First-principles data

crystal & symmetry & case & theory & remark & result \\
\hline
zinc-blende silicon carbide & - & magnesium interstitial defect, defects of charge +2 at 1 × 10²⁰ cm⁻³, no scattering by free electrons or holes & HSE06 (partly with r2SCAN force constants) + T-matrix and Boltzmann transport & the same calculation in r2SCAN missed its lab check on dopants that give free carriers; the defect's scattering is probably a little low; may not be converged in the phonon mesh & lattice thermal conductivity (T = 300 K, boundary mean free path Λ_b = 20 nm) 27.9 W/mK; lattice thermal conductivity (T = 300 K, boundary mean free path Λ_b = 100 nm) 62.6 W/mK; lattice thermal conductivity (T = 300 K, boundary mean free path Λ_b = 1000 nm) 132 W/mK \\
beta-Si3N4 & P63/m & Ca on Si's site, charge -2, no free-carrier scattering, 1e20 defects/cm³, averaged over directions & HSE06 (partly with r2SCAN force constants) + T-matrix and Boltzmann transport & the same calculation in r2SCAN missed its lab check on dopants that give free carriers; this method makes the pure crystal's conductivity far too high & lattice thermal conductivity κ_L at 300 K in the mass-only approximation for defect scattering 187 W/mK \\
diamond-cubic Ge & Fd-3m & B on Ge's site, charge -1, no free-carrier scattering, 1e20 defects/cm³ & r2SCAN + T-matrix and Boltzmann transport & this method missed its lab check on dopants that give free carriers & lattice thermal conductivity κ_L at 300 K in the mass-only approximation for defect scattering 51.7 W/mK; lattice thermal conductivity at 300 K with defect scattering from force-constant changes only 52.7 W/mK \\
cubic gallium arsenide & - & molybdenum interstitial defect, neutral charge state, defect density 1×10²⁰ cm⁻³ & HSE06 (partly with r2SCAN force constants) + T-matrix and Boltzmann transport & the same calculation in r2SCAN missed its lab check; from a small supercell, whose images affect the defect strongly & lattice thermal conductivity (T = 300 K, boundary mean free path Λ_b = 20 nm) 5.09 W/mK; lattice thermal conductivity (T = 300 K, boundary mean free path Λ_b = 100 nm) 9.25 W/mK; lattice thermal conductivity (T = 300 K, boundary mean free path Λ_b = 1000 nm) 15.8 W/mK \\
α-Al2O3 & R-3c & Au on Al's site, charge -2, Au relaxed off the site, no free-carrier scattering, 1e20 defects/cm³, averaged over directions & PBEsol (partly with r2SCAN force constants) + T-matrix and Boltzmann transport & the same calculation in r2SCAN missed its lab check on dopants that give free carriers & lattice thermal conductivity κ_L at 300 K in the mass-only approximation for defect scattering 25.7 W/mK \\
ZnInGaO4 & R3m & Sc on Zn's site, ordered model, charge +1, no free-carrier scattering, 1e20 defects/cm³, averaged over directions & PBEsol (partly with r2SCAN force constants) + T-matrix and Boltzmann transport & the same calculation in r2SCAN missed its lab check on dopants that give free carriers; the defect's scattering is probably a little low; the real, disordered material conducts heat much less well & lattice thermal conductivity (T = 300 K, boundary mean free path Λ_b = 20 nm) 5.18 W/mK; lattice thermal conductivity (T = 300 K, boundary mean free path Λ_b = 100 nm) 9.22 W/mK; lattice thermal conductivity (T = 300 K, boundary mean free path Λ_b = 1000 nm) 15.8 W/mK \\
wurtzite gallium nitride & - & magnesium interstitial defect, defects of charge +2 at 1 × 10²⁰ cm⁻³, no scattering by free electrons or holes & HSE06 (partly with r2SCAN force constants) + T-matrix and Boltzmann transport & the same calculation in r2SCAN missed its lab check on dopants that give free carriers; the defect's scattering is probably a little low & in-plane (⊥ c) lattice thermal conductivity at 300 K 128 W/mK; lattice thermal conductivity along the c axis at 300 K 119 W/mK \\
β-gallium oxide & - & substitutional chromium on the gallium site, neutral defect with 3 unpaired electrons on the octahedrally coordinated Ga site, at 1×10²⁰ cm⁻³, orientation-averaged & r2SCAN + T-matrix and Boltzmann transport & this method missed its lab check; leaves out scattering by the defect's spin or reorientation & lattice thermal conductivity (T = 300 K, boundary mean free path Λ_b = 20 nm) 5.98 W/mK; lattice thermal conductivity (T = 300 K, boundary mean free path Λ_b = 100 nm) 9.89 W/mK; lattice thermal conductivity (T = 300 K, boundary mean free path Λ_b = 1000 nm) 15.1 W/mK \\